[r2SCAN] SrIn2P4O14 in C2/c: mean Bader effective charge Q_B of Sr = 1.73 e, mean Bader effective charge Q_B of In = 2.13 e, mean Bader effective charge Q_B of P = 3.88 e, mean Bader effective charge Q_B of O = -1.54 e
[r2SCAN] Al6TiSc5 in Immm: net magnetization = 0.00 μB/atom
[r2SCAN] Y5SiS4 in I4/m: Y 4d partial density of states at the Fermi level per eV per Y atom = 0.55, Si 3p partial density of states at the Fermi level per eV per Si atom = 0.14, S 3p partial density of states at the Fermi level per eV per S atom = 0.064
[r2SCAN + SOC] C4H16In2N2Sb2Se7 in C2/c: spin splitting of the valence band = 0.00 meV, spin-splitting coefficient α_VB = 0.00 eV Å, spin-orbit-induced spin splitting in the conduction band = 0.00 meV, conduction-band spin-splitting coefficient α = 0.00 eV Å